Simulation summary

Crystal	Symmetry	Case	Method	Remark	Result
alpha-Al2O3	R-3c	Ca_Al defect, charge 0, spin 1/2, about C1 symmetry, nucleus: O with 3 Al at 1.86 to 1.96 Å, 1 O at 2.12 Å and 1 Ca at 2.15 Å, with the most spin	DD-PBE0 on HSE06 geometries	-	¹⁷O isotropic hyperfine coupling constant -75.2 MHz; A_dip(¹⁷O) (A∥ = A_iso + 2A_dip) -79.0 MHz; CQ(¹⁷O) -7.53 MHz; site spin magnetisation (Voronoi-cell integration) 0.472 electrons
reaction Ru(CH2CHCHCH2)(PhEt)* + O* → Ru(cyclo[C(CHCH3)CHCHCHCHCH])(CH2CHCHCH2)* + OH* on Ru(0001) precovered with 5.0 O per nm²	-	1.59 nm² cell, PhEt: ethylbenzene	optB88-vdW//rev-vdW-DF2	the same calculation in rev-vdW-DF2 missed its lab check on clean surfaces' barriers; a pose with a barely broken bond is lower; an adsorbed state may be short-lived	transition-state energy relative to the separately adsorbed reactants 1.03 eV
In vacancy in the interfacial region between Al2O3 and the As-terminated In0.5Ga0.5As(001) substrate	-	interface 2 (lower, As-terminated In0.5Ga0.5As (001) vs Al2O3), 2.3 Å into In0.5Ga0.5As, site with 4 As bonds	HISS	one site in one model; one charge is only metastable; the defect moves or rebonds away from this site; the same calculation in HSE06 missed its lab check	ε(+1/0) − E_VBM, In0.5Ga0.5As 1.06 eV; ε(0/-1) − E_VBM, In0.5Ga0.5As 1.08 eV
Al(C2H5)F2(ads) → AlF2(ads) + C2H5(ads) on mixed-terminated (Al/Ru) RuAl(110)	-	-	optB88-vdW//rev-vdW-DF2	this method puts whole depositions too far uphill	surface reaction energy ΔE, each adsorbate in its own cell -0.10 eV